DFT results

Calculations on the aqueous-phase conversion of [CrO3(OH)]⁻ to [CrO2(O2)(OH)]⁻ by H2O2 with release of H2O (ligand, in any protonation state: peroxide) with ωB97M-V/SMD//B3LYP-D4 with no outer waters (remark: not checked against measurements, and ωB97M-V/SMD's mean absolute error on binding constants is 8.1 log units) yield a log K at 25 °C of 1.8 and a standard Gibbs free energy change for the reaction at 25 °C of -10.6 kJ/mol.

With r2SCAN + T-matrix and Boltzmann transport, we obtain for O-site H (H(O)) in sapphire (Al2O3) (orientationally averaged, 1×10²⁰ cm⁻³ defects in the -1 charge state, H displaced on relaxation into an interstitial–vacancy-like pair, without phonon–carrier scattering) (remark: this method missed its lab check on dopants that give free carriers; the defect's scattering is probably a little low) a phonon thermal conductivity at 200 K of 49.0 W/m-K, a phonon thermal conductivity at 400 K of 22.2 W/m-K and a phonon thermal conductivity at 600 K of 15.1 W/m-K.

Calculations on the reaction [C2H3O2]* + HfCp2Me2 → Me* + [C2H3O2]Hf(C5H5)2Me (HfCp2Me2 = bis(cyclopentadienyl)dimethylhafnium) at a full inhibitor layer of acetic acid (bound by AcOH + OH* → C2H3O2* + H2O; 3.4 per nm²) on amorphous SiO2 surface with an OH density of 4.1 nm⁻² (cell footprint 1.45 nm², gas pressure set to 10 Pa) with transition-state theory on HSE06-D3(BJ)//r2SCAN+rVV10 (remark: not checked against measurements; a higher saddle may lie on the way; an unconfirmed saddle; one patch of a glass that a learned potential made; the slab has a lower form; with estimated vibrations) yield an Arrhenius activation energy of the surface reaction starting from the adsorbed state at 250 °C of 1.09 eV, a log10 of the surface reaction rate constant relative to the adsorbed state, k in s⁻¹, T = 250 °C of 1.4, a log10(k_−1/s⁻¹) for the reverse step at 250 °C of -6.6 and a log10 of the reactive sticking coefficient at 250 °C of -9.7.

Calculations on Ir(CH2CHCH2)* + H* → Ir* + CH3CHCH2* on Ir(111) with harmonic transition-state theory on r2SCAN+rVV10//rev-vdW-DF2 (remark: the same calculation in rev-vdW-DF2 missed its lab check on barriers; the saddle is only one stage's, and another may be higher; DFT didn't follow the whole path) yield a log10 of the forward reaction rate per site in s⁻¹ at unit coverages and 200 °C of -7.1, a log10 of the forward reaction rate per site in s⁻¹ at unit coverages and 300 °C of -3.8, a log10 of the forward reaction rate per site in s⁻¹ at unit coverages and 400 °C of -1.5 and a base-10 logarithm of the per-site reverse rate constant in s⁻¹ at 300 °C and unit coverages of 7.0.

Calculations on a Zn atom (bonded to 5 O; 3.24 Å from the defect) at an O vacancy (charge 0; the missing O was bonded to 1 In, 1 Ga and 1 Zn; nearest metals Zn at 1.5 Å, Ga at 1.6 Å, In at 2.5 Å, Ga at 3.1 Å and Ga at 3.1 Å) in amorphous In-Ga-Zn oxide (In:Ga:Zn = 1:3:2) with DFT-r2SCAN (remark: not checked against measurements; a learned potential made the glass; with the core hole its sign may differ) yield a Zn 1s binding energy shift in the initial-state approximation, relative to the Zn mean in the pristine film of -0.11 eV and a Zn 1s BE shift (initial state only, same atom, defective minus pristine) of -0.05 eV.

Calculations on a Si dangling bond backed by two O and one Si near the SiO2/Si(001) interface (model 2) (0.9 Å into the amorphous SiO2 from interface 1, total charge 0, reaction: Si• + H2O → Si-OH + H) with r2SCAN+rVV10 + transition-state theory with a kT/h prefactor (remark: one path at one site in one model; the bonds that change differ from those named; not checked against measurements) yield a zero-point-corrected log10 of the reverse reaction rate in s⁻¹ at 125 °C of 6.0 and a zero-point-corrected log10 of the reverse reaction rate in s⁻¹ at 400 °C of 9.1.

With HSE06-D3(BJ)//r2SCAN+rVV10, we obtain for the etch reaction MgCl2(s) + CH4(g) → MgCl(CH3)(g) + HCl(g) of bulk solid MgCl2 in R-3m (remark: only r2SCAN+rVV10 has a lab check's verdict) a total reaction energy per atom removed of 4.96 eV.

With r2SCAN with HSE06 band edges, we obtain for Al on Zr's site in ZrO2 in P42/nmc (remark: this method missed its lab check on levels) a ZPL energy for electron capture by the 0 charge state of 4.70 eV, a reorganisation energy λ for electron capture by a centre of charge 0 of 1.78 eV, an average phonon energy for electron capture in charge state 0 of 51 meV, a lower limit of the Huang-Rhys parameter for electron capture at q = 0 of 35.1, a classical barrier for electron capture by multiphonon emission at a center of charge 0 of 1.19 eV and a spectral width of the emission at room temperature (e⁻ capture, initial q = 0) of 0.82 eV.